DFT results

crystal  space group  system  theory  remark  result
ordered Hf0.5Zr0.5O2  Pc  (Va_Zr + W_Hf) complex, polar orthorhombic phase, Hf and Zr in alternate (001) planes, charge -3, spin 1/2, about C1 symmetry, nucleus: Zr with 7 O at 2.03 to 2.26 Å, 3.75 Å from the atom with the most spin  r2SCAN on HSE06 geometries  hardly checked against measurements for such a metal; the isotropic part is numerically unsure by about 3 MHz; the isotropic part lacks core polarization; in a test radical the isotropic part was over 25% off the all-electron value  isotropic ⁹¹Zr HFCC -6.07 MHz
the reaction SiHI2* → SiI2* + H* on Si-terminated Mo3Si(110) precovered with 4.4 Cl per nm²  -  1.35 nm² cell  rev-vdW-DF2  this method missed its lab check on clean surfaces' barriers; the clean surface's value is doubtful  transition-state destabilisation relative to the clean surface, both energies referenced to the gas (positive = less stable) -0.30 eV
single Ni adatom on 3%-biaxially-tensile-strained monolayer MoS2  -  -  DFT-PBEsol  the same calculation in r2SCAN+rVV10 missed its lab check on metal adatoms  energy of adsorption from the free atom (negative for stable adsorption) -4.155 eV
amorphous phase of In-Ga-Zn-O with 2:3:1 cation stoichiometry  -  O atom (bonded to 1 In and 2 Ga; to 2 In and 2 Ga without the defect; 3.39 Å from the defect) at interstitial H (charge +1; as a hydroxyl; nearest metals Ga at 2.3 Å, In at 2.6 Å, In at 2.7 Å, In at 2.9 Å and In at 2.9 Å)  LAK on r2SCAN geometries  such values missed their lab check; a learned potential made the glass; the sign means little, as η is near 1  C_Q(¹⁷O) -4.12 MHz
α-cristobalite SiO2(101) with 4.9 single silanols per nm²  -  etch step (*NH)(*O)2SiF + HCl(g) → (*NH)(*O)SiClF + *OH (HCl breaking the Si-O back bond; NH in place of one of the site's O neighbours), 1.63 nm² cell  r2SCAN+rVV10  charges from the smooth valence density  net Bader charge on the atoms originating from the gas at the transition state -0.07 e; total Bader charge of the gas-derived atoms in the adsorbed product state -0.05 e
clean (010) surface of β-Ga2O3  -  B atom (in BCl2; bonded to 2 Cl, and to 2 O of the surface) of reacted BCl3 (split into BCl2 (on Ga and O) and Cl (on Ga)), coverage 0.73 per nm²  HSE06 ΔSCF on r2SCAN+rVV10 geometries  its lab check passed, but had no case like this; the surface is metastable, as it has a lower form; other products may be lower  EB(B 1s) (adsorbate-free surface E_vac = 0, calibrated to one experimental line) 199.28 eV
third intermediate in the aqueous cleavage of the Si-N bond of Si(OSiH3)2(NH2)-NHSiH3 (a cluster model of silicon oxynitride) by F⁻ with NH4⁺  -  3 further explicit waters, etchant at 1 mol/L, its parts already together, associative path; at this point: adduct  B3LYP-D4/C-PCM  -  interatomic distance r(Si-N) for the bond to the departing group 1.785 Å; new Si–F bond length 1.734 Å; bond angle between the newly attached and departing groups 92 °
amorphous In-Ga-Zn oxide (In:Ga:Zn = 2:1:3)  -  O atom (neighbours Ga at 1.89 Å (which has 4 O), In at 2.16 Å (4 O), In at 2.19 Å (5 O), In at 2.44 Å (5 O); 2.53 Å from the defect) at an O vacancy holding one H (charge +1; as H on metal; the missing O was bonded to 3 In; nearest metals In at 2.1 Å, In at 2.2 Å, In at 2.6 Å, Ga at 2.7 Å and Ga at 3.2 Å)  DFT-r2SCAN  such values missed their lab check; a learned potential made the glass  C_Q(¹⁷O) 3.14 MHz; asymmetry parameter of the nuclear quadrupole interaction 0.58